{"formula": "monoclinic Rb2Au2PaTe4", "sg": "#12", "xc": "r2SCAN+rVV10", "mean Bader basin volume (Rb) [Å³]": 29.0, "mean Bader basin volume (Au) [Å³]": 28.9, "mean Bader basin volume (Pa) [Å³]": 22.2, "mean Bader basin volume (Te) [Å³]": 42.9}